DFT results

crystal	system	method	remark	result
(2×2) oxygen-covered Ru(0001) surface (¼ ML in threefold hcp sites)	MoO2Cl2 adsorbed on a full inhibitor layer of aniline (bound by aniline → C6H6N* + ½ H2; 4.0 per nm²), less one molecule per cell,, 1.76 nm² cell, gas at 10 Pa	transition-state theory on rev-vdW-DF2//r²SCAN+rVV10	not checked against measurements; with estimated vibrations	log10 of the equilibrium fractional coverage by the intact molecule, ignoring reactions (400 °C) -1.9
OH-passivated 4H-SiC(0001) (one Si–OH bond per topmost Si)	reaction O-H* + Hf(MeCp)2Me(OMe) → O-Hf(MeCp)2(OMe)* + CH4 (Hf(MeCp)2Me(OMe) = methoxo(methyl)bis(methylcyclopentadienyl)hafnium), 0.98 nm² cell	r²SCAN+rVV10	this method missed its lab check on barriers; on the hexagonally stacked one of this polytype's two terraces; the saddle may be that of another motion	activation barrier (from the adsorbed state) 1.18 eV; transition-state energy (relative to the separated reactants) 0.35 eV
clean NiAl(110) versus amorphous SiO2 with a surface OH density of 4.1 per nm²	initial uptake of methoxo(methyl)bis(methylcyclopentadienyl)hafnium with no inhibitor, precursor at 10 Pa	transition-state theory on r²SCAN+rVV10 (no better than guessing on published processes)	this method missed its lab check on sticking probabilities; first steps on ideal surfaces, not a film's selectivity; one patch of a glass that a learned potential made; the reference surface relaxed to a lower form; the slab has a lower form; this approach missed its lab check on selectivity; uptake on NiAl(110) may be too high	log10 of the uptake rate on NiAl(110) over that on SiO2 (150 °C) -3.9; log10 of the uptake rate on NiAl(110) over that on SiO2 (250 °C) -3.8; log10 of the uptake rate on NiAl(110) over that on SiO2 (350 °C) -3.2
wurtzite-type CoO(0001) surface with a bridging OH coverage of 5.7 nm⁻² (model of the native oxide of Co)	reaction O-[C6H11]* + Hf(NMe2)4 → O-Hf(NMe2)3* + [C6H11]NMe2* (Hf(NMe2)4 = tetrakis(dimethylamido)hafnium) at a full inhibitor layer of 3-hexyne (bound by hexyne + H* → C6H11*; 2.8 per nm²), less one molecule per cell,, 1.40 nm² cell	r²SCAN+rVV10	an unconfirmed saddle	reacting C-N distance at the transition state 1.48 Å; reacting Hf-O distance at the transition state 2.06 Å; reacting C-O distance at the transition state 1.95 Å; reacting Hf-N distance at the transition state 2.44 Å
OH-covered m-HfO2(-111) (terminal hydroxyls: 2.3 nm⁻², bridging hydroxyls: 2.3 nm⁻²)	reaction [C4H9S]* + MoO2Cl2 → Cl* + [C4H9S]MoO2Cl at a full inhibitor layer of butanethiol (bound by BuSH + OH* → C4H9S* + H2O; 3.8 per nm²), 1.31 nm² cell	HSE06-D3(BJ)//r²SCAN+rVV10	not checked against measurements; in the adsorbed product the ligand only bridges to the surface	reaction energy (from the separated reactants to the adsorbed products) -1.55 eV
Mo native oxide, modeled as a-MoO3 with 4.1 OH/nm²	reaction O-H* + Ru(tmm)(CO)3 → O-Ru(CO)3(tmm·H)* (Ru(tmm)(CO)3 = tricarbonyl(trimethylenemethane)ruthenium) at a full inhibitor layer of aniline (bound by aniline + OH* → C6H6N* + H2O; 2.7 per nm²), less one molecule per cell,, 1.46 nm² cell, gas at 10 Pa	transition-state theory on r²SCAN+rVV10	not checked against measurements; from a constrained structure, not a true saddle; one patch of a glass that a learned potential made; with estimated vibrations	Arrhenius activation energy of the reaction from the adsorbed state (250 °C) 1.04 eV; log10 of the prefactor of the reaction from the adsorbed state in s⁻¹ (250 °C) 13.2; log10 of the rate constant of the reaction from the adsorbed state in s⁻¹ (250 °C) 3.2; log10 of the forward rate per site in s⁻¹, ignoring the reverse reaction (250 °C) -1.7
a-Si3N4 slab terminated by NH2 (4.3 nm⁻²) and NH (4.3 nm⁻²)	reaction Mo(CO)6 → MoC6O6(NH2)* (in which the surface's Si-N bond parts, with what it took from the surface in brackets) at a full inhibitor layer of octylphosphonic acid (bound by OctPO3H2 + NH2* → PC8H18O3* + NH3; 4.3 per nm²), 1.16 nm² cell	optB88-vdW//r²SCAN+rVV10	not checked against measurements; from a constrained structure, not a true saddle; its edge-sharing tetrahedra may be unusually reactive; one patch of a glass that a learned potential made; other bonds change too; the slab has a lower form	transition-state energy (relative to the separated reactants) 7.92 eV; activation barrier (from the adsorbed state) 8.56 eV; shift of the transition-state energy by the inhibitor (inhibited less uninhibited surface, each at its best site) 7.02 eV
Cu(111) (clean surface)	reaction TiI4 → TiI3* + I*, 0.88 nm² cell	rev-vdW-DF2//r²SCAN+rVV10	r2SCAN+rVV10 missed its lab check on barriers	activation barrier (from the adsorbed state) 0.18 eV; transition-state energy (relative to the separated reactants) -2.08 eV
amorphous Al2O3 with 7.2 OH per nm²	reaction [C6H5N]H* + ZnEt2 → [C6H5N]ZnEt* + C2H6 (ZnEt2 = diethylzinc) at a full inhibitor layer of aniline (bound by aniline + OH* → C6H6N* + H2O; 4.5 per nm²), less one molecule per cell,, 1.11 nm² cell	HSE06-D3(BJ)//r²SCAN+rVV10	not checked against measurements; an unconfirmed saddle; one patch of a glass that a learned potential made; the slab has a lower form	transition-state energy (relative to the separated reactants) 0.87 eV
clean c-TaN(100), distorted	reaction RuCpEt(CO)2 → Ru(C5H5)(CO)2* + Et* (RuCpEt(CO)2 = dicarbonyl(cyclopentadienyl)(ethyl)ruthenium), 1.54 nm² cell	rev-vdW-DF2//r²SCAN+rVV10	not checked against measurements; a structure isn't fully relaxed; its electronic state is in doubt; the ideal slab's distortion is peculiar to this cell	reaction energy (from the separated reactants to the adsorbed products, with the surface annealed) -3.55 eV
bare Mo(110)	reaction Si(OH)(OtBu)3 → Si(OH)(OtBu)2* + OtBu* (Si(OH)(OtBu)3 = tris(tert-butoxy)(hydroxy)silane) at a full inhibitor layer of aniline (bound by aniline → C6H6N* + ½ H2; 2.6 per nm²), less one molecule per cell,, 1.54 nm² cell	r²SCAN+rVV10	not checked against measurements	transition-state energy (relative to the separated reactants) 1.13 eV; activation barrier (from the adsorbed state) 2.58 eV; shift of the transition-state energy by the inhibitor (inhibited less uninhibited surface, each at its best site) 2.81 eV; reaction energy (from the separated reactants to the adsorbed products) -0.05 eV
W(110) (clean surface)	reaction [C6H5N]H* + SiH3(NSi2H6) → [C6H5N]SiH3* + disilazane at a full inhibitor layer of aniline (bound by aniline → C6H6N* + ½ H2; 2.7 per nm²), 1.48 nm² cell	optB88-vdW//r²SCAN+rVV10	not checked against measurements; from a constrained structure, not a true saddle	transition-state energy (relative to the separated reactants) -0.11 eV; activation barrier (from the adsorbed state) 0.67 eV
amorphous SiO2 with 4.1 OH per 100 Å² of surface	reaction OH* + Si(OH)(OtBu)3 → C12H27O4Si* + H2O (Si(OH)(OtBu)3 = tris(tert-butoxy)(hydroxy)silane) at a full inhibitor layer of (dimethylamino)trimethylsilane (bound by SiMe3(NMe2) + H* → SiC3H9* + C2H7N; 2.8 per nm²), 1.45 nm² cell, gas at 10 Pa	transition-state theory on rev-vdW-DF2//r²SCAN+rVV10	not checked against measurements; one patch of a glass that a learned potential made; the slab has a lower form; with estimated vibrations	log10 of the net rate per site in s⁻¹, ignoring competing reactions (150 °C) -31.0; log10 of the net rate per site in s⁻¹, ignoring competing reactions (250 °C) -25.7; log10 of the net rate per site in s⁻¹, ignoring competing reactions (350 °C) -22.2
bare Co(0001)	reaction MoO2Cl2 → MoOCl2* + O* at a full inhibitor layer of butylphosphonic acid (bound by BuPO3H2 → PC4H10O3* + ½ H2; 5.4 per nm²), less one molecule per cell,, 1.47 nm² cell, gas at 10 Pa	transition-state theory on optB88-vdW//r²SCAN+rVV10	not checked against measurements; from a constrained structure, not a true saddle; the inhibitors move aside, over an unknown barrier; the top may be a constrained point on the way into the layer; with estimated vibrations	log10 of the rate constant of the reaction from the adsorbed state in s⁻¹ (400 °C) 4.3
bare TiN(100) slab	reaction [C8H18O3P]* + Ru(tmm)(CO)3 → [C8H18O3P]Ru(tmm)(CO)2* + CO (Ru(tmm)(CO)3 = tricarbonyl(trimethylenemethane)ruthenium) at a full inhibitor layer of octylphosphonic acid (bound by OctPO3H2 → PC8H18O3* + ½ H2; 5.0 per nm²), 1.78 nm² cell, gas at 10 Pa	transition-state theory on optB88-vdW//r²SCAN+rVV10	not checked against measurements; from a constrained structure, not a true saddle; with estimated vibrations	Arrhenius activation energy of the reaction from the adsorbed state (250 °C) 4.41 eV; log10 of the rate constant of the reaction from the adsorbed state in s⁻¹ (250 °C) -31.2; log10 of the reaction probability per collision (250 °C) -44.6
Si0.5Ge0.5(100) with OH on the Si end and H on the Ge end of each dimer, placed on alternate sides of the row	Mo(CO)6 adsorbed, 1.22 nm² cell	rev-vdW-DF2//r²SCAN+rVV10	not checked against measurements; one random arrangement of the alloy	molecular adsorption energy (negative if bound) -0.49 eV
hydroxylated monoclinic ZrO2(-111), with 4.5 bridging OH per nm², carrying the product of O-H* + Ru(PhEt)(Et-chd) → O-Ru(PhEt)(Et-chd·H)*	H2 adsorbed, 1.33 nm² cell	HSE06-D3(BJ)//r²SCAN+rVV10	not checked against measurements	molecular adsorption energy (negative if bound) -0.23 eV
hydroxylated (0001) face of hexagonal La2O3 at an areal OH density of 10.0 nm⁻²	MoCl5 adsorbed on a full inhibitor layer of butanethiol (bound by BuSH + OH* → C4H9S* + H2O; 5.8 per nm²), less one molecule per cell,, 1.20 nm² cell	HSE06-D3(BJ)//r²SCAN+rVV10	not checked against measurements; its electronic state is in doubt; the slab has a lower form; the surface has many forms, and lower ones may exist	molecular adsorption energy (negative if bound) -0.77 eV